We ran PBEsol on an atomically thin sheet of SrSbSe3 and found that its electron affinity is 4.6 eV.